Relaxed structures from a DFT study of Al(C2H5)3 adsorbed on Al/Sc-terminated Al3Sc(111) precovered with 2.5 (MeCp) per nm²

They can include metastable forms and reference structures, such as a clean host or a free molecule. Learned potentials proposed many of the starting structures, and made any amorphous part.

A slab (Al85C36H50Sc28), relaxed in rev-vdW-DF2 with the first 56 atoms held:
199
Lattice="15.3199 0 0 -7.66 13.2674 0 0 0 32.5" pbc="T T F"
Sc 0 0 6
Al 7.66 0 6
Al 2.736 0.948 6
Al 10.396 0.948 6
Sc 5.471 1.895 6
Al 13.131 1.895 6
Al 0.547 2.843 6
Al 8.207 2.843 6
Al 3.283 3.791 6
Sc 10.943 3.791 6
Al -1.641 4.738 6
Al 6.019 4.738 6
Sc 1.094 5.686 6
Al 8.754 5.686 6
Al -3.83 6.634 6
Al 3.83 6.634 6
Al -1.094 7.581 6
Sc 6.566 7.581 6
Al 1.641 8.529 6
Al 9.301 8.529 6
Sc -3.283 9.477 6
Al 4.377 9.477 6
Al -0.547 10.424 6
Al 7.113 10.424 6
Al -5.471 11.372 6
Sc 2.189 11.372 6
Al -2.736 12.32 6
Al 4.924 12.32 6
Al 6.019 0.316 8.364
Al 13.678 0.316 8.364
Al 1.094 1.264 8.364
Sc 8.754 1.264 8.364
Al 3.83 2.211 8.364
Al 11.49 2.211 8.364
Sc -1.094 3.159 8.364
Al 6.566 3.159 8.364
Al 1.641 4.107 8.364
Al 9.301 4.107 8.364
Sc 4.377 5.054 8.364
Al 12.037 5.054 8.364
Al -0.547 6.002 8.364
Al 7.113 6.002 8.364
Al 2.189 6.95 8.364
Sc 9.848 6.95 8.364
Al -2.736 7.897 8.364
Al 4.924 7.897 8.364
Sc 0 8.845 8.364
Al 7.66 8.845 8.364
Al -4.924 9.793 8.364
Al 2.736 9.793 8.364
Al -2.189 10.74 8.364
Sc 5.471 10.74 8.364
Al 0.547 11.688 8.364
Al 8.207 11.688 8.364
Sc -4.377 12.636 8.364
Al 3.283 12.636 8.364
Sc 12.044 0.654 10.747
Sc 2.191 2.514 10.691
Sc 7.63 4.426 10.737
Sc -2.205 6.323 10.68
Al 5.424 6.313 10.747
Sc 3.305 8.239 10.708
Al 6.012 9.205 10.749
Al 1.095 10.059 10.743
Sc 8.754 10.102 10.698
Sc -1.087 11.974 10.722
Al 4.403 0.658 10.779
Al -0.515 1.58 10.812
Al 7.109 1.577 10.833
Al 9.859 2.543 10.826
Al 4.899 3.475 10.848
Al 12.575 3.511 10.835
Al 0.024 4.457 10.797
Al 2.71 5.398 10.807
Al 10.389 5.355 10.848
Al 0.576 7.243 10.807
Al 8.267 7.25 10.775
Al -4.37 8.221 10.827
Al -1.638 9.133 10.84
Al -3.825 11.042 10.812
Al 3.885 11.063 10.76
Al 6.577 12.026 10.827
Al -6.035 12.948 10.807
Al 1.625 12.995 10.759
Al 2.774 0.9 13.034
Al 13.239 1.99 13.029
Sc 6.557 7.601 13.03
Sc 2.205 11.355 13.035
Al -2.786 12.392 13.045
Al 8.273 2.791 13.092
Al 0.564 3.016 13.12
Al 3.172 3.924 13.103
Al -1.505 4.795 13.115
Al 5.936 4.864 13.102
Al 11.444 6.651 13.102
Al -0.966 7.507 13.104
Al -0.415 10.363 13.087
Al 7.061 10.393 13.127
Al -5.443 11.404 13.072
Al 10.324 0.885 13.161
Al 8.741 5.736 13.215
Al 3.819 6.647 13.224
Al 1.651 8.521 13.232
Al 9.281 8.499 13.177
Al 4.89 12.262 13.184
Al 0.035 13.238 13.165
Al 4.394 9.495 13.259
Sc -3.226 9.506 13.547
Sc 0.002 0.013 13.613
Sc 5.476 1.955 13.584
Sc 10.973 3.777 13.7
Sc 1.141 5.771 14.326
C 5.408 3.435 15.605
H 5.324 4.521 15.587
C -1.772 9.769 15.585
H -0.687 9.872 15.592
C -2.706 10.841 15.612
H -2.457 11.896 15.595
H 12 1.463 15.678
H 1.48 1.884 15.746
C 4.329 2.518 15.743
C 11.618 2.478 15.74
C 6.615 2.692 15.724
H -1.87 3.787 15.696
C 0.796 1.041 15.751
C -0.618 1.117 15.789
H 14.125 2.029 15.843
H 3.276 2.779 15.782
H 7.61 3.119 15.755
C 12.372 3.684 15.767
H 10.155 7.152 15.791
C -2.497 8.557 15.783
H 8.229 10.074 15.809
C -3.993 10.285 15.845
H 8.199 0.278 15.926
H -2.053 7.573 15.91
C -6.5 12.941 15.857
C 6.538 13.062 15.903
C 4.879 1.232 15.983
C 6.296 1.331 15.997
C 10.264 2.818 16.002
C 11.476 4.751 16.021
H 8.372 5.479 16.045
C -3.868 8.882 15.983
H -4.915 10.827 16.013
C 7.636 12.16 15.968
H -5.479 12.588 15.95
H 5.496 12.774 16.042
H 9.462 2.098 16.142
H 3.003 8.653 16.132
H 4.299 0.346 16.229
C 10.167 4.219 16.209
H 11.769 5.785 16.174
H 6.523 10.331 16.21
H 4.157 7.314 16.318
C 7.539 10.721 16.371
C 7.27 0.315 16.518
C 2.201 5.311 16.542
H -1.117 5.713 16.539
C -0.036 5.813 16.502
C 2.084 6.726 16.498
C 0.697 7.029 16.453
H 0.278 8.032 16.453
C 10.375 7.977 16.483
H -0.805 12.567 16.539
H 0.651 3.69 16.643
C 0.896 4.746 16.557
H 3.139 4.769 16.627
H 9.437 8.527 16.638
C 3.196 7.714 16.675
C 8.987 4.945 16.793
H 8.328 4.245 17.324
H 7.776 10.613 17.445
H 9.323 5.689 17.526
H 10.669 7.54 17.453
H 7.55 0.572 17.555
H 3.313 7.965 17.744
H 0.099 10.982 18.766
H 1.029 9.825 19.732
C 0.292 10.642 19.798
H -0.643 10.196 20.169
H 1.687 12.249 20.273
C 0.782 11.78 20.708
H 0.04 12.603 20.718
H 2.242 8.578 21.633
Al 1.201 11.351 22.598
C 2.222 8.612 22.734
H 0.104 9.048 22.95
H 2.144 7.57 23.084
H 3.205 8.986 23.064
H 9.668 0.451 23.248
C 1.067 9.493 23.26
H 4.04 12.262 23.718
C 1.897 12.764 23.793
H 1.065 9.476 24.363
C 3.234 12.379 24.461
H 1.144 12.961 24.58
H 3.158 11.425 25.006
H 3.576 13.137 25.185
